A (110)-oriented surface of tetragonal Sc5SiS4 (I4/m, #87) (ScS termination above ScS and ScSi) was studied in r2SCAN, where its surface energy equals 0.91 J/m2. Within r2SCAN, a (001)-oriented surface of orthorhombic Ca2Ir5B4 (Fmmm, #69) (a half-occupied layer of Ir termination above Ca) is found to have a surface energy of 2.53 J/m2. Within r2SCAN, a (103)-oriented surface of tetragonal CaLaSn (I4/mmm, #139) (a half-occupied layer of Ca termination above La) is found to have a surface energy of 0.98 J/m2. Within r2SCAN, a (010)-oriented surface of cryolite-type trisodium hexahydroaluminate (H termination above H) is found to have a surface energy of 0.52 J/m2.